Computed values

When W on Ga's site near the interface of amorphous SiO2 on amorphous InGaZnO4 (model 2) (2.5 Å into the amorphous InGaZnO4 from interface 1) is calculated with r²SCAN (remark: one site in one model; shallow levels aren't counted; includes a wider rearrangement of the stack), the equilibrium charge state over the entire bandgap of amorphous InGaZnO<sub>4</sub> is 3 e.
When near-interface Hf_Ga in an a-HfO<sub>2</sub>/a-InGaZnO<sub>4</sub> stack (2.9 Å into the amorphous InGaZnO4 from interface 1) is calculated with r²SCAN (remark: one site in one model; shallow levels aren't counted), the equilibrium charge state over the entire bandgap of amorphous InGaZnO<sub>4</sub> is 1 e.
We ran HISS on titanium substituting for gallium together with added hydrogen near the amorphous Al<sub>2</sub>O<sub>3</sub>/amorphous InGaZnO<sub>4</sub> interface (2.2 Å into the amorphous InGaZnO4 from interface 1) (remark: one site in one model; shallow levels aren't counted) and found that its equilibrium charge state over the entire bandgap of amorphous InGaZnO<sub>4</sub> is 2 e.